First-principles data

We ran HSE06 with spin–orbit coupling on valence-band holes in NaSn(C2O4)F·H2O (P-1, no. 2) and found that its largest ratio of power factor to scattering time at 300 K is 7.3 ×10¹⁰ W/(m K² s), its largest ratio of power factor to scattering time at 600 K is 13 ×10¹⁰ W/(m K² s) and its largest ratio of power factor to scattering time at 900 K is 15 ×10¹⁰ W/(m K² s).